Calculated properties

[SCAN] scrutinyite (O2Pb), -1% uniaxial strain along [100]: strain energy = 0.361 meV/atom, uniaxial tensile stress (negative in compression) = -0.850 GPa
[PET-OMat-S (machine-learned potential)] orthorhombic CaSSeZn (Pmm2, no. 25): bulk modulus = 45 GPa
[OFR2] tetragonal CaY3 (P4/mmm, no. 123): mean density of states in a window of roughly ±0.2 eV centred on E_F = 1.671 states/eV per atom, avg. Fermi velocity v_F = 1.941 10⁵ m/s, ΔE relative to P-6m2 = 28.30 meV/atom
[DFT (PBEsol)] AgCuAl2 (Cmme), on the lattice of IrCuAl2: λ_ep = 0.450, electron mean free path λ (300 K) = 10.55 nm
[DFT (r2SCAN)] rhombohedral As2BaNa4 (R-3m, no. 166) (remark: doubtful): low-frequency dielectric constant = 19.2
[PBEsol on HSE06 bands with spin–orbit coupling] tetragonal ordered Sn0.125Ge0.25Si0.625 (P-42m, no. 111), +2% uniaxial strain along [001]: p-type carrier mobility at 300 K (orientational average) = 2672 cm2/V·s, μ_h along the stress axis at 300 K = 2149 cm2/V·s, 300 K mobility of holes averaged over directions perpendicular to the stress = 2934 cm2/V·s
[DFT (PBEsol)] tetragonal Hg3Te7Zn4 (I-4m2, no. 119): second-order elastic constant C33 = 61.69 GPa, second-order elastic constant C44 = 25.84 GPa, Poisson's ratio (Voigt–Reuss–Hill average) = 0.321, isotropic aggregate V_P = 3.241 km/s, v_t (polycrystal) = 1.664 km/s, Debye characteristic temperature from elastic data = 177.4 K
[hybrid DFT (HSE06)] rhombohedral Ca3Ga6LiRu2 (R3m, no. 160): theoretical electronic band gap = 0.00 eV
[BEEF-vdW] orthorhombic CoCrCuS4 (P222, no. 16): formation energy from the elements = -0.47 eV/atom
[SevenNet-l3i5 (machine-learned potential)] cubic MnZn12 (Im-3, no. 204) (remark: without LO-TO splitting): highest phonon wavenumber at q = 0 (without LO–TO splitting) = 226 1/cm
[MACE-MPA-0 (machine-learned potential)] monoclinic Ba2Nb2O7 (C2/m, no. 12): cell volume per atom = 21.2 Å³ per atom
[rSCAN] cubic CaCu4Y (F-43m, no. 216): mean density of states in a window of roughly ±0.2 eV centred on E_F = 0.535 states/eV per atom
[hybrid DFT (HSE06)] monoclinic IrN2 (P21/c, no. 14), -2.4% biaxial strain in the (010) plane: lowest zone-centre optic mode frequency (negative when imaginary) = 190.4 1/cm
[PET-OMAD-S (machine-learned potential)] Al2BAs3 (I-4m2), at 2 GPa: cell volume per atom = 19.2 Å³ per atom
[DFT (r2SCAN)] hexagonal Rh3SrZn2 (P6/mmm, no. 191): a-axis lattice constant = 5.501 angstrom, unit-cell parameter c = 3.979 angstrom, D_calc = 8.394 g/cm^3, avg. NN distance r_NN = 2.651 angstrom
[DFT (r2SCAN)] Ga2PSb (R3m), +2.4% biaxial strain in the (0001) plane, other dimensions held: strain energy = 13.29 meV/atom, half-trace of the in-plane stress tensor (compression negative) = 3.439 GPa
[r2SCAN+rVV10] orthorhombic Ca2O4Pt (Imma, no. 74): cell volume per atom = 13.9 Å³ per atom
[DFT (PBEsol)] orthorhombic ordered Ga0.75Al0.25N (Pmm2, no. 25): cell volume per atom = 11.1 Å³ per atom
[r2SCAN+SOC] Nb2CN (Pmma): formation energy from the elements = -0.96 eV/atom
[DFT-LDA] Y2Fe2Ga (Immm), on the lattice of Y2Ru2Ga: net magnetization = 0.39 Bohr magnetons per atom
[r2SCAN+D3(BJ)] tetragonal MoO5V (P4/n, no. 85): formation energy from the elements = -2.31 eV/atom
[DFT (PBEsol)] Hf3MoN (Pm-3m) (remark: without LO-TO splitting): highest phonon wavenumber at q = 0 (without LO–TO splitting) = 573 1/cm
[hybrid DFT (HSE06)] cubic Cd2La (Fd-3m, no. 227) (remark: without LO-TO splitting): highest phonon wavenumber at q = 0 (without LO–TO splitting) = 157 1/cm
[GLLB-SC] trigonal GaIn2N3 (P-3m1, no. 164): electron effective mass = 0.11 mₑ
[DFT (PBEsol)] monoclinic Al3InN3Sb (Pm, no. 6): mean density of states in a window of roughly ±0.2 eV centred on E_F = 0.210 states/eV per atom
[PET-OMat-S (machine-learned potential)] orthorhombic C4MoTi2Zr (Pmmm, no. 47): arithmetic mean of the Voigt and Reuss shear moduli = 165.7 GPa, Young's modulus (Voigt–Reuss–Hill average) = 410.2 GPa, Poisson's ratio (Voigt–Reuss–Hill average) = 0.238, isotropic aggregate V_P = 8.751 km/s, v_t (polycrystal) = 5.131 km/s, Debye characteristic temperature from elastic data = 763.4 K
[PBEsol+DMFT] hexagonal NiSnZr (P63mc, no. 186): largest screened d-shell local moment in the paramagnetic phase = 0.027 Bohr magnetons, largest instantaneous d-shell magnetic moment = 1.004 Bohr magnetons, mass enhancement m*/m = 1.137
[DFT (PBEsol)] tetragonal CuIn3S2Sb2 (P-4m2, no. 115): bulk modulus = 54 GPa
[DFT (PBEsol)] rhombohedral ordered Mg0.5Cd0.25Zn0.25Se (R3m, no. 160) (remark: doubtful): low-frequency dielectric constant = 9.0
[AM05] tetragonal Ag2F2Pb2SeTe (P4mm, no. 99): arithmetic mean of the Voigt and Reuss shear moduli = 24.08 GPa, Young's modulus (Voigt–Reuss–Hill average) = 64.32 GPa, second-order elastic constant C11 = 105.5 GPa, second-order elastic constant C12 = 55.79 GPa, second-order elastic constant C13 = 54.12 GPa
[RS-DDH] monoclinic ordered LiInS1.5Se0.5 (C2, no. 5): theoretical electronic band gap = 3.44 eV
[DFT (PBEsol)] cubic ordered Ba0.5Ca0.5Zn0.5Mg0.5 (F-43m, no. 216) (remark: without LO-TO splitting): highest phonon wavenumber at q = 0 (without LO–TO splitting) = 176 1/cm